Simulation summary

Ge$_4$S$_9$(102) surface [Pca2$_1$, no. 29] was studied in r2SCAN+rVV10 (remark: may be polar), where its surface energy γ equals 0.36 J m-2.

lanthanum orthoniobate(010) surface [I4$_1$/a, no. 88] was studied in r2SCAN, where its surface energy γ equals 0.70 J m-2.

Within r2SCAN, SnIn$_3$O$_6$(21$\bar{3}$4) surface [R$\bar{3}$, no. 148] is found to have a surface energy γ of 0.64 J m-2.

Ni$_3$Zn$_2$SbO$_8$(100) surface [P4$_3$32, no. 212] was studied in r2SCAN, where its surface energy γ equals 1.24 J m-2.